{"compound": "Li2 Mn3 Na4 O6", "space_group": "C2/c", "method": "PBE+U", "formation energy [eV/atom]": -1.81}
{"compound": "Cd2 Cu1 Ga1 Se4", "space_group": "I-42m", "method": "PET-OMat-S (machine-learned potential)", "formation energy [eV/atom]": -0.53}
{"compound": "Li3AuCl4", "space_group": "I4/mmm", "method": "r²SCAN", "remark": "doubtful: it includes the strain energy of another functional's geometry", "formation energy [eV/atom]": -1.51}
{"compound": "Li2 Mn1 O8 P2", "space_group": "C2/c", "method": "PBE+U", "formation energy [eV/atom]": -2.51}
{"compound": "Hf2 N5 Zr3", "space_group": "R-3m", "method": "revPBE", "remark": "doubtful: it includes the strain energy of another functional's geometry", "formation energy [eV/atom]": -1.58}
{"compound": "Ge1 O4 Ti1", "space_group": "Cmmm", "method": "LAK", "formation energy [eV/atom]": -2.63}
{"compound": "HfMoSe4", "space_group": "P-3m1", "method": "PBE+D3(BJ)", "formation energy [eV/atom]": -0.85}
{"compound": "RuCoNiSi6", "space_group": "P3m1", "method": "PBE", "formation energy [eV/atom]": -0.38}
{"compound": "Ba1 N8 Si6", "space_group": "Imm2", "method": "PET-MAD-S 1.6 (machine-learned potential)", "formation energy [eV/atom]": -1.34}
{"compound": "Cd1 Li2 Si2 Sn1", "space_group": "R3m", "method": "MACE-MPA-0 (machine-learned potential)", "formation energy [eV/atom]": -0.07}
{"compound": "Ge2 Sn1 Te3", "space_group": "Cm", "method": "PBE", "formation energy [eV/atom]": -0.15}
{"compound": "Ge1 Mg1 Ni4", "space_group": "P-6m2", "method": "PBE", "remark": "doubtful: it includes the strain energy of another functional's geometry", "formation energy [eV/atom]": -0.14}
{"compound": "Mo1 Ti1", "space_group": "Cmmm", "method": "r²SCAN", "formation energy [eV/atom]": -0.07}
{"compound": "MoVC2", "space_group": "R-3m", "method": "PET-OMat-S (machine-learned potential)", "formation energy [eV/atom]": -0.20}
{"compound": "CdS", "space_group": "P63mc", "method": "PBEsol+D3(BJ)", "remark": "doubtful: it includes the strain energy of another functional's geometry", "formation energy [eV/atom]": -0.64, "measured": "CdS (hexagonal, P63mc): formation enthalpy = -161.9 kJ/mol"}
{"compound": "hexagonal barium zirconium selenide", "space_group": "P6_3/mmc", "method": "optB88-vdW", "remark": "doubtful: it includes the strain energy of another functional's geometry", "formation energy [eV/atom]": -1.69}